With r²SCAN, we obtain for Cs3Au2Br [P4/mmm] a Cs 5p electron count per atom (filled states) of 6.0, a band center ε_5p − E_VBM of occupied Cs states of -8.39 eV, an Au 5d electron count per atom (filled states) of 10, a band center ε_5d − E_VBM of occupied Au states of -1.90 eV, a Br 4p electron count per atom (filled states) of 5.8 and a band center ε_4p − E_VBM of occupied Br states of -2.25 eV.
With r2SCAN+rVV10, we obtain for FrLaZnTe3 [Cmcm] a band center ε_5s − E_VBM of occupied Te states of -10.15 eV, a Te 5p electron count per atom (filled states) of 4.8 and a band center ε_5p − E_VBM of occupied Te states of -1.49 eV.
With r²SCAN, we obtain for CeZnSbO [P4/nmm] a magnetization of 0.14 T and a spin polarisation at the Fermi level of 84 %.
Calculations on Ca2Au3InGa4 [P-4m2] with r²SCAN yield a compression modulus of 79 GPa.
With r2SCAN+rVV10, we obtain for AlTe [R3m] an in-plane electron effective mass m*_ab of 0.33 m_e and an electron effective mass along c of 0.51 m_e.
Calculations on ScZr2P2 [P4/mbm] with r²SCAN yield an average Bader volume of Sc of 12.2 Å³, an average Bader volume of Zr of 16.3 Å³ and an average Bader volume of P of 22.4 Å³.
With r²SCAN, we obtain for Sr4Ca4Mg [I4/mmm] a ratio of absorption cross-section to particle volume for a small sphere suspended in water at wavelengths of 400 to 700 nm of 70 μm²/μm³ and a ratio of absorption cross-section to particle volume for a small sphere suspended in water at wavelengths of 700 to 1350 nm of 6.7 μm²/μm³.
With r²SCAN, we obtain for SrPtIn3 [I4mm] a strontium 4d density of states at the Fermi energy per eV per strontium atom of 0.40, a platinum 5d density of states at the Fermi energy per eV per platinum atom of 0.26, an indium 5s density of states at the Fermi energy per eV per indium atom of 0.055 and an indium 5p density of states at the Fermi energy per eV per indium atom of 0.38.
Calculations on FrSnSe2S [P-1] with r2SCAN+rVV10 yield a magnitude of the S quadrupole coupling constant of 19.4 MHz and a highest ν_NQR(S) of 10.9 MHz.
With r²SCAN, we obtain for Ag4BiSb [F-43m] an absorptive part of the interband relative permittivity at 3 eV of 15 and an absorptive part of the interband relative permittivity at 5 eV of 4.6.
Calculations on CsMn(PO4)2 [C2/m] with HSE yield a theoretical band gap of 0.29 eV.
With r²SCAN, we obtain for Zr2Ni9Ge [P4/mmm] a reflectance at a wavelength of 450 nm of 55 %, a reflectance at a wavelength of 550 nm of 57 %, a reflectance at a wavelength of 633 nm of 66 % and a reflectance at a wavelength of 650 nm of 66 %.